* a-InGaZnO4 surface, OH coverage 6.9 nm⁻², reaction O-H* + ZnEt2 → O-ZnEt* + C2H6 (first ligand exchange), 1.16 nm² surface cell: ωB97M-V//r²SCAN+rVV10 (remark: r2SCAN+rVV10 missed its lab check on barriers; one patch of a glass that a learned potential made) activation energy from the adsorbed state 0.71 eV, transition state energy with respect to the isolated reactants -0.57 eV, barrier for the back reaction of the adsorbed products 1.25 eV, energetic span δE, max(E_j − E_i) with state j after state i, desorption included 0.71 eV
* an isolated pair of neutral Ga and W atoms, lowest electronic state found, spin-unrestricted: scalar-relativistic ωB97M-V (remark: unlike r2SCAN's) net unpaired electron count at an internuclear distance of 1.1 Å 1
* amorphous SiO2 with 4.1 OH per nm², reaction Mo(CO)6 → Mo(CO)5* + CO at a full inhibitor layer of butyl(dimethylamino)dimethylsilane (bound by SiMe2(nBu)(NMe2) + H* → SiC6H15* + C2H7N; 2.1 per nm²), less one molecule per cell,, 1.45 nm² cell, gas at 10 Pa: transition-state theory on HSE06-D3(BJ)//r²SCAN+rVV10 (remark: not checked against measurements; one patch of a glass that a learned potential made; the slab has a lower form; with estimated vibrations) Arrhenius activation energy of the reaction from the adsorbed state at 250 °C 1.35 eV, log10 of the first-order rate constant for reaction of the adsorbed species, in s⁻¹, at 250 °C -0.7, log k_b (base 10, backward reaction, s⁻¹) at 250 °C 7.8, activation energy from the local Arrhenius slope for gaseous product desorption at 250 °C 0.13 eV, base-10 logarithm of the product desorption rate constant in s⁻¹ at 250 °C 12.2, log10 of the reactive sticking probability at 250 °C -12.1
* β-silicon nitride (space group P63/m), S-for-N substitution, 1 × 10²⁰ cm⁻³ defects of charge +1 at the N(2c) site on the C_3 axis, excluding scattering by free carriers: r²SCAN + T-matrix and Boltzmann transport (remark: this method missed its lab check on dopants that give free carriers; this method makes the pure crystal's conductivity far too high) average defect scattering rate of 2 THz phonons from mass contrast alone 0.055 ns⁻¹, average defect scattering rate of 3 THz phonons from mass contrast alone 0.40 ns⁻¹, average defect scattering rate of 4 THz phonons from mass contrast alone 0.91 ns⁻¹, average defect scattering rate of 6 THz phonons from mass contrast alone 11 ns⁻¹, average defect scattering rate of 8 THz phonons from mass contrast alone 44 ns⁻¹, average defect scattering rate of 12 THz phonons from mass contrast alone 25 ns⁻¹